DFT results

- Ca3Pd2As4 [C2/m], (110) surface, 8.1 Å film: LDA density of states within about 0.2 eV of the Fermi energy 0.371 states/eV per atom